First-principles data

TaMo3Se8 (Pmm2) was studied in rev-vdW-DF2, where its DOS within ~0.4 eV of E_F equals 0.319 states/eV per atom.

Within r²SCAN+D3(BJ), a neutral Sb vacancy in AuSnSb (P3m1) (27-atom cell) is found to have a DOS within ~0.4 eV of E_F of 0.464 states/eV per atom.

Within DFT-r2SCAN, a V_N^{0} center (next to 1 Hf and 5 Ti) in orthorhombic HfTi3CN3 (Amm2) (32-atom cell) is found to have a DOS within ~0.4 eV of E_F of 0.364 states/eV per atom.

Within LAK, NbMoTi2O8 (C222) is found to have a DOS within ~0.4 eV of E_F of 0.187 states/eV per atom, a spin polarization near E_F of 77.35 % and a maximum local spin moment of 2.277 μB.

An Os_Cl^{0} center in a sheet of OsO2Cl2 (20-atom cell) was studied in DFT-r2SCAN, where its DOS within ~0.4 eV of E_F equals 0.610 states/eV per atom.

Within HISS, a Ge_Al center (next to 8 Al and 4 Zr) in tetragonal Al5Ti2Zr (I4/mmm) (1 in 25) is found to have a DOS within ~0.4 eV of E_F of 0.332 states/eV per atom.

FeCo4 (P-3m1) was studied in DFT-HSE06, where its DOS within ~0.4 eV of E_F equals 0.438 states/eV per atom, its spin polarization near E_F equals -50.70 % and its maximum local spin moment equals 3.117 μB.

A V_Pt^{0} center in tetragonal Pd2PtBa4 (I-42d) (28-atom cell) was studied in DFT-r2SCAN, where its DOS within ~0.4 eV of E_F equals 0.569 states/eV per atom.

Within rev-vdW-DF2, a Se_i^{0} center in monoclinic ordered TaWSe3.5Te0.5 (Pm) (24-atom cell) is found to have a DOS within ~0.4 eV of E_F of 0.357 states/eV per atom.

Within DFT-PBEsol, an Al_Sn^{0} center in tetragonal SnAlPt5 (P4/mmm) (28-atom cell) is found to have a DOS within ~0.4 eV of E_F of 0.529 states/eV per atom.

A Mo_Ir center (site 2 of 2) in orthorhombic IrTa (Pmma) (1 in 12) was studied in DFT-HSE06 (remark: doubtful: the cell, or its vacuum, may be too small for this result), where its DOS within ~0.4 eV of E_F equals 0.503 states/eV per atom.

Within DFT-HSE06, an In_Al center (site 1 of 2) in rhombohedral Al3Pu (R-3m) (11.1% In) (remark: not the ground state) is found to have a DOS within ~0.4 eV of E_F of 0.321 states/eV per atom, a spin polarization near E_F of -3.29 %, a total magnetic moment per cell of 15.38 μB and a maximum local spin moment of 4.779 μB.

Within DFT (LDA), a V_Ag^{0} center (site 1 of 2) in rhombohedral GaAg3Y4 (R-3m) (32-atom cell) is found to have a DOS within ~0.4 eV of E_F of 0.936 states/eV per atom.

A Cu_Fe^{0} center in cubic AlCuFeTi (F-43m) (32-atom cell) was studied in DFT-PBEsol, where its DOS within ~0.4 eV of E_F equals 0.758 states/eV per atom.

A Sc_Y center in AlB2-type YSi2 (1 in 8) was studied in DFT (LDA), where its DOS within ~0.4 eV of E_F equals 0.528 states/eV per atom.

Within MGGAC, a V_Al^{0} center (13-fold site) in tetragonal Al4Co (I4/mmm) (25-atom cell) is found to have a DOS within ~0.4 eV of E_F of 0.362 states/eV per atom.

Within DFT-PBEsol, a neutral Cu vacancy in CaCuSb (P63/mmc) (24-atom cell) is found to have a DOS within ~0.4 eV of E_F of 0.190 states/eV per atom.

A V_Al^{0} center (12-fold site) in monoclinic Al8Ag4Y (C2/m) (26-atom cell) was studied in DFT-r2SCAN, where its DOS within ~0.4 eV of E_F equals 0.261 states/eV per atom.

tetragonal Al3Zn5La2 (P-4m2) was studied in DFT-HSE06, where its DOS within ~0.4 eV of E_F equals 0.350 states/eV per atom.

tetragonal InZnSr4 (P4/mmm) was studied in HSEsol, where its DOS within ~0.4 eV of E_F equals 0.666 states/eV per atom.

Fe substituting for V in WTiV2O8 (Cmmm) (1 in 4) was studied in optB86b-vdW, where its DOS within ~0.4 eV of E_F equals 0.545 states/eV per atom, its spin polarization near E_F equals 29.59 %, its total magnetic moment per cell equals 9.613 μB and its maximum local spin moment equals 3.620 μB.

A V_Al^{0} center in tetragonal Al4Ni2CoTi (P4/mmm) (32-atom cell) was studied in DFT-r2SCAN, where its DOS within ~0.4 eV of E_F equals 0.535 states/eV per atom.

La5GaAl2 (I4/mcm) was studied in r²SCAN+SOC, where its DOS within ~0.4 eV of E_F equals 0.963 states/eV per atom.

Within GAM, a Br_Se center (next to 3 Ta) in a sheet of TaVCSe2 (12.5% Br) is found to have a DOS within ~0.4 eV of E_F of 0.315 states/eV per atom.

Within DFT-PBEsol, a V_Sn^{0} center in tetragonal SnMoW (I4/mmm) (30-atom cell) is found to have a DOS within ~0.4 eV of E_F of 0.517 states/eV per atom.

Within DFT-r2SCAN, orthorhombic AlAu2 (Fmmm) is found to have a DOS within ~0.4 eV of E_F of 0.215 states/eV per atom.

A neutral Pd-on-Cr antisite in CrPdAu2 (P4/mmm) (32-atom cell) was studied in r²SCAN+rVV10, where its DOS within ~0.4 eV of E_F equals 0.648 states/eV per atom, its spin polarization near E_F equals 61.39 %, its total magnetic moment per cell equals 29.44 μB and its maximum local spin moment equals 3.895 μB.

Within DFT-PBEsol, a Te_Ca^{0} center (site 1 of 2) in triclinic AgCa2TeO6 (P1) (30-atom cell) is found to have a DOS within ~0.4 eV of E_F of 0.247 states/eV per atom.

A Ta_W center (site 1 of 3) in trigonal W3NbSe7Te (P3m1) (1 in 9) was studied in GFN1-xTB (tight binding), where its DOS within ~0.4 eV of E_F equals 0.523 states/eV per atom.

Within DFT-HSE06, La substituting for Sr (next to 12 Al, 1 Ca and 3 Sr) in Sr3CaAl8 (Cm) (1 in 9) is found to have a DOS within ~0.4 eV of E_F of 0.428 states/eV per atom.

Within DFT-r2SCAN, trigonal Mo4W2Nb3 (P-3m1) is found to have a DOS within ~0.4 eV of E_F of 0.499 states/eV per atom.

Within DFT-r2SCAN, tetragonal Ag4BaAs2 (P4_2/mnm) is found to have a DOS within ~0.4 eV of E_F of 0.207 states/eV per atom.